Formula, Symmetry, Case, Theory, Remark, Result
WC-type tantalum nitride, -, "Ir-on-Ta substitution, 1 out of 18", HISS, -, density of states within about 0.4 eV of the Fermi level 0.038 states/eV per atom
Hg3Cd2S2Te3 (11-20) surface, "R3m, rhombohedral", slab thickness = 6.6 Å, r2SCAN meta-GGA, -, computed band gap 1.3 eV
Sc8C2O, C2/m, "(110) surface, 11.2 Å film", HSE06 hybrid DFT, doubtful: it includes the strain energy of another functional's geometry, surface energy 1.4 J/m²
Cr2LaSi2C, "P4/mmm, tetragonal", -, MACE-MPA-0 (machine-learned potential), -, volume 15 Å³ per atom
LaRu2Sb2 (lanthanum ruthenium antimonide), "Fmmm, orthorhombic", -, DFT (PBEsol), doubtful: it relaxed to a cell whose proportions differ from the given one's by over 8%, density of states within about 0.4 eV of the Fermi level 0.544 states/eV per atom
Ni2AsSe2, "P6_3/mmc, hexagonal", "two-dimensional structure, 4 monolayers", rev-vdW-DF2, -, work function 5.4 eV
cubic rubidium hexafluorotitanate, -, "S-on-F substitution, 1 out of 24", HSE06 hybrid DFT, doubtful: the result may have an error that comes from the set-up or the analysis, largest spin moment on one atom 0.680 μB
BiSbSeTe2, "R-3m, rhombohedral", "two-dimensional structure, 3 monolayers", PBEsol+D3, -, electron effective mass 0.08 electron masses
MgRuO4 (magnesium ruthenium oxide), "P2_1/c, monoclinic", -, SevenNet-l3i5 (machine-learned potential), -, formation energy -1.4 eV per atom
YbCuAl2, C2/m, "Sc substituting for Yb (20-fold site), 1 in 9", DFT (PBEsol), -, substitution energy 0.3 eV
LaAu2Ge2 (lanthanum gold germanide), "P4/nmm, tetragonal", "neutral vacancy on the Ge sublattice (5-fold site), 30-atom supercell, referenced to the pure elements", PET-OMAD-S (machine-learned potential), -, formation energy 1.3 eV
Y4In2O9 (yttrium indium oxide), "Cm, monoclinic", -, r²SCAN+rVV10, -, computed band gap 2.8 eV
intermetallic TiNb2Ru6Al3 (001) surface, "Immm, orthorhombic", slab thickness = 6.5 Å, DFT (PBEsol), -, work function 4.6 eV
Cu4Al7NiO16 (copper aluminum nickel oxide), "P2/m, monoclinic", well-separated dopants, PBEsol+DMFT, -, largest lasting moment of a d shell in the paramagnet 0.945 μB; largest instantaneous moment of a d shell 1.388 μB
Cd2TlRbK2Si2S8, "P222, orthorhombic", -, DFT (PBEsol), -, computed band gap 2.7 eV
GdVO3 (gadolinium vanadium oxide), "Pnma, orthorhombic", -, r²SCAN+SOC, not the ground state, "density of states within about 0.4 eV of the Fermi level 0.381 states/eV per atom; largest spin moment on one atom 6.750 μB; largest orbital moment on one atom, in size 0.036 μB"
intermetallic Cu5Al, "P-62m, hexagonal", -, vdW-DF3-opt2, -, density of states within about 0.2 eV of the Fermi level 0.284 states/eV per atom
Nb4CoP (niobium cobalt phosphide), "P4/mcc, tetragonal", "Te-on-P substitution, 1 out of 4", r2SCAN meta-GGA, -, lattice constant a 6.178 Å; lattice constant c 5.068 Å; mean distance from the doped site to its 10 nearest neighbours 2.753 Å; change in volume per atom 3.438 %
Hg2SiS4, "I-4, tetragonal", "Al-on-Hg substitution (site 2 of 2), 1 out of 10", r2SCAN meta-GGA, -, substitution energy -1.2 eV
Sc2PBi, "R3m, rhombohedral", -, HSE06 hybrid DFT, -, computed band gap 0.0 eV
SnPb3S3Se, "R3m, rhombohedral", "neutral antisite Pb on the Se sublattice, 32-atom simulation cell", HISS, "doubtful: the moment doesn't fit the electron count, so bands are partly filled on this k-mesh", computed gap between filled and empty levels 0.000 eV; net spin moment of the cell 1.25 μB; largest spin moment on one atom 0.394 μB
intermetallic CoNi2Zn (10-10) surface, "R-3m, rhombohedral", slab thickness = 3.6 Å, DFT (PBEsol), -, magnetic moment 0.7 μB per atom
PtAu3, Pmm2, "neutral Au vacancy (site 1 of 3), 32-atom cell", r2SCAN meta-GGA, -, density of states within about 0.4 eV of the Fermi level 0.417 states/eV per atom
PbBi2O6 (lead bismuth oxide), "P-31m, trigonal", -, optB88-vdW, -, formation energy -1.0 eV per atom
CoRuNi2Si2 (cobalt ruthenium nickel silicide), "Pmn2_1, orthorhombic", -, r2SCAN meta-GGA, -, bulk modulus 213 GPa
Ga3As2Sb, P-4m2, "neutral As vacancy (site 3 of 3), 24-atom cell, from the pure elements", HSE06 hybrid DFT, doubtful: it includes the strain energy of another functional's geometry, formation energy 3.4 eV
Np3Se4, I-43d, -, MS-B86bl, -, density of states within about 0.4 eV of the Fermi level 2.297 states/eV per atom; spin polarisation near the Fermi level 99.21 %; largest spin moment on one atom 4.096 μB
intermetallic Sc4RhPd3, "P4/mmm, tetragonal", -, PET-MAD-S 1.6 (machine-learned potential), -, formation energy -1.0 eV per atom
BiLaO2IBr, "Imm2, orthorhombic", -, r²SCAN+D3(BJ), -, onset of strong absorption (10 per μm) 3.542 eV; reflectance at 589 nm 18.70 %; refractive index at 589 nm 2.524; extinction coefficient at 589 nm 0.000; refractive index at 193 nm 1.742; extinction coefficient at 193 nm 1.645
MnFe, P-3m1, "(10-10) surface, 8.5 Å film", MVS, -, magnetic moment 3.0 μB per atom
YScAl2N4 (yttrium scandium aluminum nitride), "P2/m, monoclinic", "Ti-on-Sc substitution, 1 out of 4", MACE-MPA-0 (machine-learned potential), -, substitution energy 0.8 eV
La8CoCu2, C2/m, "Cd substituting for Cu, 1 in 6", DFT (PBEsol), -, density of states within about 0.4 eV of the Fermi level 1.208 states/eV per atom